Computed values

| crystal | symmetry | method | result |
|---|---|---|---|
| YScPTe | R3m, no. 160 | r2SCAN | ε2 at 3 eV excluding the intraband (Drude) term 8.7; ε2 at 5 eV excluding the intraband (Drude) term 7.3 |
| Hf2Rh5P | Pbam, no. 55 | r2SCAN | ε2 at 0.5 eV excluding the intraband (Drude) term 46; ε2 at 0.75 eV excluding the intraband (Drude) term 44; ε2 at 1 eV excluding the intraband (Drude) term 27; ε2 at 1.25 eV excluding the intraband (Drude) term 29; ε2 at 1.5 eV excluding the intraband (Drude) term 30; ε2 at 2 eV excluding the intraband (Drude) term 25 |
| ScV6Sn6 | P6/mmm, no. 191 | r2SCAN | ε2 at 0.5 eV excluding the intraband (Drude) term 76; ε2 at 0.75 eV excluding the intraband (Drude) term 45; ε2 at 1 eV excluding the intraband (Drude) term 38; ε2 at 1.25 eV excluding the intraband (Drude) term 29; ε2 at 1.5 eV excluding the intraband (Drude) term 22; ε2 at 2 eV excluding the intraband (Drude) term 17 |
| FeCuP6 | C2/m, no. 12 | r2SCAN | ε2 at 0.5 eV excluding the intraband (Drude) term 31; ε2 at 0.75 eV excluding the intraband (Drude) term 22; ε2 at 1 eV excluding the intraband (Drude) term 17; ε2 at 1.25 eV excluding the intraband (Drude) term 17; ε2 at 1.5 eV excluding the intraband (Drude) term 17; ε2 at 2 eV excluding the intraband (Drude) term 16 |
| DyNiAl | P-62m | r2SCAN | ε2 at 3 eV excluding the intraband (Drude) term 13; ε2 at 5 eV excluding the intraband (Drude) term 6.9 |
| Hf5AlSn2 | I4/mcm, no. 140 | r2SCAN | ε2 at 0.5 eV excluding the intraband (Drude) term 71; ε2 at 0.75 eV excluding the intraband (Drude) term 50; ε2 at 1 eV excluding the intraband (Drude) term 28; ε2 at 1.25 eV excluding the intraband (Drude) term 25; ε2 at 1.5 eV excluding the intraband (Drude) term 22; ε2 at 2 eV excluding the intraband (Drude) term 15 |
| LaY6In | P4/mmm | r2SCAN | ε2 at 3 eV excluding the intraband (Drude) term 11; ε2 at 5 eV excluding the intraband (Drude) term 5.6 |
| BaMg | Imma, no. 74 | r2SCAN | ε2 at 3 eV excluding the intraband (Drude) term 7.0; ε2 at 5 eV excluding the intraband (Drude) term 1.8 |